Calculated properties

[DFT (LDA)] Ir2LaGe2 (space group P4/nmm), (100) facet, film 8.5 angstroms in thickness: average DOS within approximately ±0.2 eV of the Fermi level = 0.522 states/eV per atom
[EV93] MgZr3Pt2PdIn2 (space group Cm), neutral In-on-Zr antisite (13-fold site), 27-atom cell: average DOS within approximately ±0.4 eV of the Fermi level = 0.540 states/eV per atom
[r2SCAN+SOC] YRhAu2 (space group P4/mmm): average DOS within approximately ±0.4 eV of the Fermi level = 0.169 states/eV per atom
[vdW-DF2] Mo4P3As5 (space group Cm), neutral P antisite on the Mo site (next to 5 As and 3 P), 36-atom cell, chemical potentials of the pure elements (remark: doubtful: it includes the strain energy of another functional's geometry): formation energy E_f = 2.9 eV
[optB86b-vdW] PbAgBi (space group Cmc21): average DOS within approximately ±0.4 eV of the Fermi level = 0.351 states/eV per atom
[vdW-DF3-opt1] BiPd6Ta (space group P4/mmm), neutral Pd antisite on the Bi site, 32-atom supercell: average DOS within approximately ±0.4 eV of the Fermi level = 0.477 states/eV per atom
[DFT (PBEsol)] Al6Cu3Rh (space group P3m1), Ga at the Al position (site 1 of 6), on 1 of 18 sublattice sites: substitution energy = 0.2 eV
[HISS+SOC] PbSe2 (space group I4/mcm), (100) facet, film 6.4 angstroms in thickness: calculated lowest direct band-gap energy E_dir = 0.647 eV
[DFT (r2SCAN)] TaTiC2 (space group I4_1/amd), Si at the C position, on 1 of 16 sublattice sites: a = 4.448 Å, c = 8.892 Å, ⟨dNN⟩ (dopant site, 6-fold coordination) = 2.364 Å, per-atom volume change ΔV/V0 = 3.279 %
[DFT (LDA)] Ga3PAsSb (space group Cmc21): CBM effective mass = 0.05 m₀
[hybrid DFT (HSE06)] Cd4SeTe3 (space group Pc), Bi substituting for Te (site 2 of 3), 1 in 12: calculated ε(lowest unoccupied) − ε(highest occupied) = 0.000 eV
[DFT (PBEsol)] Co3Cr (space group P6_3/mmc), neutral Co vacancy, 24-atom supercell (remark: doubtful): mean outward displacement of first-shell atoms from the defect site = -0.027 Å, maximum displacement of a host atom from its unrelaxed position = 0.066 Å